Calculated properties

Compound & Case & Theory & Remark & Result \\
\hline
gas-phase reaction Cu(hfac)(C2Me2) → Cu(hfac) + butyne & C2Me2: 2-butyne, butyne: 2-butyne, hfac: hexafluoroacetylacetonato & r2SCAN-D4//PBE0-D3(BJ) & this method missed its lab check & reaction enthalpy for bond cleavage at 298 K 205.9 kJ mol⁻¹ \\
gas-phase reaction SiMe3(NMe2) → SiMe3 + NMe2 & - & ωB97M(2)//PBE0-D3(BJ) & not checked against measurements & reaction enthalpy for bond cleavage at 298 K 404.1 kJ mol⁻¹ \\
gas-phase reaction Pt(CO)3(SMe2) → Pt(CO)3 + Me2S & - & CCSD(T)//PBE0-D3(BJ) & not checked against measurements & reaction enthalpy for bond cleavage at 298 K 38.4 kJ mol⁻¹ \\
gas-phase reaction ReCp(CO)2(N2) → ReCp(CO)2 + N2 & - & ωB97M-V//PBE0-D3(BJ) & not checked against measurements & reaction enthalpy for bond cleavage at 298 K 137.9 kJ mol⁻¹; Gibbs free energy of reaction at 298 K and 1 bar 94 kJ mol⁻¹; Gibbs free energy of reaction at 500 K and 1 bar 63 kJ mol⁻¹; Gibbs free energy of reaction at 700 K and 1 bar 33 kJ mol⁻¹ \\